Computed values

orthorhombic ordered Zr₀.₅Ti₀.₅Si (#25) by PET-MAD-S 1.6 (machine-learned potential) => energy of formation -0.5 eV per atom